First-principles data

We ran optB88-vdW on a neutral S-on-Bi antisite (next to 3 S) in sulphotsumoite (Bi3Te2S) (36-atom cell) (remark: doubtful) and found that its cell spin magnetic moment is 0.001 μB and its largest atomic spin magnetic moment is 0.000 μB.